{"compound": "trigonal MnCl2", "space_group": "P-3m1", "system": "scheme: MBD-FI, parts: layers", "method": "HSE06 without dispersion (on r²SCAN+rVV10's structures)", "E_exf (HSE06, no dispersion) [meV/Å²]": -2.7}
{"compound": "trigonal CaP2O6N2H6", "space_group": "P-3", "system": "scheme: MBD-FI, parts: layers", "method": "HSE06 without dispersion (on r²SCAN+rVV10's structures)", "E_exf (HSE06, no dispersion) [meV/Å²]": 84.6}